Computed values

With HSE, we obtain for Fr<sub>3</sub>RbCu<sub>3</sub>Ag (#69) a ΔE<sub>mix</sub> vs. Pmmm Fr<sub>3</sub>RbAg<sub>4</sub> and Pmmm Fr<sub>3</sub>RbCu<sub>4</sub> of 1.421 meV per atom.